Crystal & System & Theory & Mean Bader charge of Al [e] & Mean Bader charge of Hf [e] & Mean Bader charge of O [e] \\
\hline
antipolar orthorhombic HfO$_2$ (space group Pbca) with substitutional aluminum at 6.25% of cation sites, charge-compensating vacancies at 1.56% of O sites and uncompensated vacancies at another 1.56% of O sites & no applied stress, one SQS realization with cell contents Hf$_{30}$Al$_2$O$_{62}$ & r2SCAN+rVV10 & 2.60 & 2.68 & -1.38 \\